Calculated properties

Calculations on NaBiSe<sub>2</sub> (space group R-3m, #166) with DFT-LDA yield a conduction-band effective mass of 0.16 m0.
With GGA-PBE, we obtain for rock-salt barium monosulfide (space group Fm-3m, #225) (biaxially strained by +2% in the (001) plane, cell otherwise fixed) (remark: doubtful) a conduction-band effective mass of 0.45 m0.
With GGA-PBEsol, we obtain for CaCN2 (space group R-3m) (at 6 GPa) a conduction-band effective mass of 0.75 m0.
In the lab, SnO2 (P42/mnm) shows an electron mass of 0.3 m_e (density-of-states). Calculations on rutile SnO2 (space group P42/mnm) with vdW-DF-cx (remark: doubtful: the gap is so narrow that the bands may be inverted) yield a conduction-band effective mass of 0.12 m0.